According to OFR2, Mn<sub>3</sub>FePt<sub>2</sub> (P4/mmm, #123) (remark: doubtful: it includes the strain energy of another functional's geometry) has a formation energy of -0.21 eV per atom.